PET-MAD-S 1.6 (machine-learned potential) run on TaMoN2 (P-3m1) finished: elastic constant C44 = 249.6 GPa
PBE+D3(BJ) run on Ga4TeSeS2 (P3m1), Sb on the Se site (SbSe), 1 of 4 replaced finished: substitution energy = 1.93 eV
PBE run on Cd2Zn3S4Se (Cm), neutral vacant Zn site (VZn) (site 3 of 3), 30-site supercell finished: average outward displacement of the defect's nearest neighbors = 0.098 Å, maximum host-atom displacement = 0.146 Å
PBE run on LaMnSi2(001) surface (Cmcm), 6.0 Å thick layer finished: average nearest-neighbour interatomic distance = 2.558 Å, film thickness t from the outermost nuclear positions = 4.244 Å, min. internuclear distance = 2.345 Å
r²SCAN run on ordered Sn0.25Si0.25Ge0.5 (R3m) (remark: doubtful) finished: DOS within ~0.2 eV of E_F = 0.022 states/eV per atom
r²SCAN run on Ga2CO(11-20) surface (P3m1), 8.3 Å thick layer finished: WF = 5.20 eV
PBEsol run on ScSb3Se2Te4, two-dimensional structure (remark: doubtful) finished: electron affinity (EA) = 4.13 eV
PET-MAD-S 1.6 (machine-learned potential) run on ordered Mg0.75Zn0.25Se(11-20) surface (R-3m), 7.6 Å thick layer finished: surface energy = 0.63 J m-2
PET-OMat-S (machine-learned potential) run on FeCu5PtNi (Amm2) finished: volume per atom = 12.3 Å3/atom
LDA run on Al2GeSiO7 (Cm), (010) surface, 11.8 Å film finished: calculated band gap E_g = 2.90 eV
r²SCAN run on In3AlO6 (R3), Pb substituting for Al, 1 in 4 (remark: doubtful) finished: net magnetic moment of the simulation cell (spin only) = 0.481 μ_B, highest spin moment of any atom = 0.096 μ_B
PBE0@PBE run on Zn2SiGeN4 (Pc) finished: calculated band gap E_g = 4.81 eV
PBE0@PBE run on ordered Ga0.5Al0.5N(010) surface (Pmc2_1), 5.4 Å thick layer finished: ionization energy = 7.06 eV
PBE run on ZnSe (zinc monoselenide), (110) surface, 6.0 Å thick layer finished: calculated direct band gap = 2.068 eV; vs experiment: ZnSe (F-43m): band gap = 2.7 eV (p-type)
PBE run on NbWMoSi6 (Fmm2), neutral vacant Si site (VSi) (next to 1 Mo, 3 Nb, 5 Si and 1 W), 27-site supercell finished: DOS within ~0.4 eV of E_F = 0.379 states/eV per atom
r²SCAN+rVV10 run on TiNbSi4 (P21/m), (010) surface, 3.6 Å film (remark: doubtful: it includes the strain energy of another functional's geometry) finished: surface energy = 1.91 J m-2